Calculated properties

[r2SCAN on r2SCAN+rVV10 geometries] free-standing (001) slab of tetragonal (P42/nmc) HfO₂ with 6 cation layers, hkl in the 3.6 × 3.6 × 5.2 Å cell setting, 1×2 surface supercell, pristine surfaces (remark: not checked against measurements): parent-crystal ΔE vs. bulk monoclinic (P21/c) = 147.5 meV per cation